Crystal	System	Method	Remark	Base-10 logarithm of the bimolecular rate constant in cm³/(molecule·s) at 100 °C for the quartet pathway in the high-pressure limit	Base-10 logarithm of the bimolecular rate constant in cm³/(molecule·s) at 200 °C for the quartet pathway in the high-pressure limit	Base-10 logarithm of the bimolecular rate constant in cm³/(molecule·s) at 300 °C for the quartet pathway in the high-pressure limit	Base-10 logarithm of the bimolecular rate constant in cm³/(molecule·s) at 400 °C for the quartet pathway in the high-pressure limit
the gas-phase reaction CoCp2 + SiH(NH2)3 → CoHCp + Si(NH2)3(cyclo[CHCHCHCHCH])	second reactant: a molecular model of a hydride on nitride; surface modeled: silicon nitride	transition-state theory with Eckart tunneling on PW6B95-D3(BJ)//ωB97X-D3(BJ)	not checked against measurements; another of the model's groups binds in the highest saddle, which may lie too low; needs a change of spin, so may be far slower	-29.6	-26.6	-24.6	-23.3